Calculated properties

CsNa2Sb (Fm-3m) was studied in r2SCAN meta-GGA, where its elastic constant C44 equals 5.67 GPa, its Poisson's ratio (Hill average) equals 0.302, its longitudinal speed of sound in a polycrystal equals 2.849 km/s, its transverse speed of sound in a polycrystal equals 1.519 km/s and its elastic Debye temperature equals 157.7 K.

Hf2RhZn3 (P4mm) was studied in PET-MAD-S 1.6 (machine-learned potential), where its elastic constant C44 equals 60.33 GPa, its Poisson's ratio (Hill average) equals 0.326, its longitudinal speed of sound in a polycrystal equals 3.955 km/s, its transverse speed of sound in a polycrystal equals 2.009 km/s and its elastic Debye temperature equals 263.9 K.

Mg3Cd2ZnS6 (P-4m2) was studied in PET-MAD-S 1.6 (machine-learned potential), where its elastic constant C44 equals 29.99 GPa, its Poisson's ratio (Hill average) equals 0.348, its longitudinal speed of sound in a polycrystal equals 5.161 km/s, its transverse speed of sound in a polycrystal equals 2.489 km/s and its elastic Debye temperature equals 293.1 K.

Cd2Mg2Se3Te (P3m1) was studied in PET-MAD-S 1.6 (machine-learned potential), where its elastic constant C44 equals 14.07 GPa, its Poisson's ratio (Hill average) equals 0.342, its longitudinal speed of sound in a polycrystal equals 3.807 km/s, its transverse speed of sound in a polycrystal equals 1.865 km/s and its elastic Debye temperature equals 202.6 K.

Within MACE-MPA-0 (machine-learned potential), MoMnIr6 (P-6m2) (remark: not the ground state) is found to have an elastic constant C44 of 139.9 GPa, a Poisson's ratio (Hill average) of 0.259, a longitudinal speed of sound in a polycrystal of 5.233 km/s, a transverse speed of sound in a polycrystal of 2.985 km/s and an elastic Debye temperature of 407.2 K.

Sr2CaNAs (P4/mmm) was studied in PET-OMat-S (machine-learned potential), where its elastic constant C44 equals 41.22 GPa, its Poisson's ratio (Hill average) equals 0.188, its longitudinal speed of sound in a polycrystal equals 5.160 km/s, its transverse speed of sound in a polycrystal equals 3.199 km/s and its elastic Debye temperature equals 358.2 K.

Within MACE-MPA-0 (machine-learned potential), NbTaCo3Ir (R3m) is found to have an elastic constant C44 of 99.64 GPa, a Poisson's ratio (Hill average) of 0.340, a longitudinal speed of sound in a polycrystal of 5.535 km/s, a transverse speed of sound in a polycrystal of 2.725 km/s and an elastic Debye temperature of 382.1 K.

Within MEAM (force field), Pt8Al (I4/mmm) is found to have an elastic constant C44 of 83.02 GPa, a Poisson's ratio (Hill average) of 0.386, a longitudinal speed of sound in a polycrystal of 4.362 km/s, a transverse speed of sound in a polycrystal of 1.881 km/s and an elastic Debye temperature of 257.7 K.